With PET-MAD-S 1.6 (machine-learned potential), we obtain for Cd6MgZnS6Se2 in Fmm2 (+2.4% biaxial strain in the (010) plane) an energy relative to the unstrained cell of 8.120 meV/atom and a mean in-plane stress, positive in tension of 2.170 GPa.
With DFT (PBEsol), we obtain for orthorhombic gallium sesquitelluride in Fddd (on the lattice of Sc2Te3) a mean distance to the nearest neighbour of 2.713 Å and a mean distance from the Ga site to its 6 nearest neighbours of 2.879 Å.
With vdW-DF-C09, we obtain for rhombohedral C5N4 in R3c (+4.5% shear strain between [1-100] and [11-20]) a theoretical smallest direct gap of 6.003 eV.
With PBEsol+DMFT, we obtain for BaLaFeSnO6 in Pc (remark: not the ground state) a largest lasting moment of a d shell in the paramagnet of 4.699 μB and a largest instantaneous moment of a d shell of 4.728 μB.